Computed values

* beta-Si3N4 [P63/m], B on Si's site next to P on Si's site, charge -1, spin 1/2, about C1 symmetry, nucleus: Si with 4 N at 1.72 to 1.74 Å, 3.15 Å from the atom with the most spin: PBEsol on HSE06 geometries (remark: this charge is never the stable one; the isotropic part lacks core polarization) isotropic part of the ²⁹Si hyperfine tensor -99.1 MHz, A<sub>dip</sub>(²⁹Si) (A∥ = A<sub>iso</sub> + 2A_dip) -4.84 MHz
* diamond cubic elemental silicon, Se on a lattice site (Se<sub>Si</sub>), charge +1, spin 1/2, about Td symmetry, nucleus: Si with 4 Si at 2.35 to 2.36 Å, 3.86 Å from the atom with the most spin, mean of 12 alike: PBEsol on HSE06 geometries (remark: the isotropic part lacks core polarization) isotropic part of the ²⁹Si hyperfine tensor -2.81 MHz, A<sub>dip</sub>(²⁹Si) (A∥ = A<sub>iso</sub> + 2A_dip) -0.45 MHz
* 4H-carborundum, H–N defect pair (H<sub>i</sub>–N<sub>i</sub>), 4H polytype, charge +1, spin 1/2, about Cs symmetry, nucleus: Si with 1 N at 1.75 Å and 3 C at 1.84 to 1.88 Å, 1.75 Å from the atom with the most spin: hybrid DFT (HSE06) (remark: the isotropic part lacks core polarization) isotropic part of the ²⁹Si hyperfine tensor 17.6 MHz, A<sub>dip</sub>(²⁹Si) (A∥ = A<sub>iso</sub> + 2A_dip) 0.30 MHz
* low quartz (silicon(IV) oxide), F interstitial defect (F<sub>i</sub>), charge 0, spin 1/2, about C1 symmetry, nucleus: Si with 1 F at 1.62 Å and 4 O at 1.62 to 2.04 Å, 2.04 Å from the atom with the most spin: hybrid DFT (HSE06) (remark: the isotropic part lacks core polarization) isotropic part of the ²⁹Si hyperfine tensor 9.38 MHz, A<sub>dip</sub>(²⁹Si) (A∥ = A<sub>iso</sub> + 2A_dip) -0.54 MHz